Calculated properties

When hexagonal cuprous ferrite (CuFeO2) [P6_3/mmc] (spins up-up-down-down) is calculated with MN15-L, the largest single-site spin moment (m_max) is 1.124 μ_B. When CuFeO2 (delafosite, R-3m) is measured, the ordered moment is 4.4 μB (for Fe).